Computed values

r²SCAN run on TaCo₁.₅Ir₁.₅ in Pm-3m, chemically disordered alloy finished: mean nearest neighbour distances (Ta–Ir) = 2.70 Å, mean nearest neighbour distances (Ta–Co) = 2.66 Å, mean nearest neighbour distances (Ir–Ir) = 2.71 Å, mean nearest neighbour distances (Ir–Co) = 2.67 Å, mean nearest neighbour distances (Co–Co) = 2.66 Å
r²SCAN run on Sc₀.₅Mn₀.₅IrSi in Pnma, chemically disordered alloy finished: mean sizes of spin moments in atomic spheres (Mn) = 3.94 μB
r²SCAN run on N₂TiV in P4/mmm, (100) surface, terminated by half a layer of VN over TiN finished: tensile surface stress averaged over directions = 0.4 N/m
r²SCAN run on CdP₂Si chalcopyrite, (001) surface, terminated by half a layer of P over CdSi finished: surface energy = 1.1 J/m2
r²SCAN run on AlN in P4₂/mnm, (110) surface, terminated by half a layer of Al₂N₂ over AlN finished: outer atoms move out from slab middle (N) = -0.10 Å, outer atoms move out from slab middle (Al) = -0.31 Å
r2SCAN+rVV10 run on BaCa₃Pd in I4mm finished: energy of formation = -0.3 eV/atom
r2SCAN with HSE06 band edges run on Mg₂Se₄Si in Pnma, Al atom occupying a Si lattice site (Al(Si)), at the defect's most favorable μ limit (remark: further charges may be stable) finished: formation energy with Fermi level in mid gap = -0.19 eV
r²SCAN run on Ba₃Cl₂Er₂O₅ in I4/mmm, (001) surface, terminated by Cl over Ba finished: surface energy = 0.2 J/m2
r²SCAN run on BaO₄Sr in C2/m, (001) surface, terminated by O over Ba, from the bulk band edges finished: electron affinity = -0.4 eV
r2SCAN+U run on perovskite F₃NaNi, (001) surface, terminated by 2 F over F finished: empty surface states below conduction bottom = 0.70 eV, tensile surface stress averaged over directions = 0.5 N/m
HSE run on rutile GeO2 in P42/mnm, Ga on Ge's site next to N on O's site (remark: Ga_Ge–N_O(+3) has rearranged away from the named sites) finished: metastable transition level above valence band (+3/+2) = 1.57 eV, metastable transition level below conduction band (+3/+2) = 2.17 eV
DD-RSH-CAM run on ullmannite-type BiIrSe, Br atom occupying a Se lattice site (Br(Se)) (remark: further charges may be stable) finished: transition level above valence band (+1/0) = 1.01 eV, transition level below conduction band (+1/0) = 0.00 eV
r²SCAN run on N₂OSi₂, migration of the Fe interstitial, orthorhombic, q=+2, unpaired electrons: 4 (remark: this method missed its lab check) finished: migration barrier (along [0 0 1]) = 0.64 eV
r²SCAN run on calcium titanate-type Al₂MgO₄, (001) surface, terminated by half a layer of O over Al finished: empty surface states below conduction bottom = 1.31 eV, tensile surface stress averaged over directions = -2.3 N/m
r²SCAN run on Ge₂Ni₂Yb in I4/mmm, (101) surface, terminated by half a layer of Yb over Ni finished: work function = 3.4 eV
r²SCAN run on AlCuHg₂S₄ in I-4, (110) surface, terminated by half a layer of CuHg over S finished: surface energy = 0.5 J/m2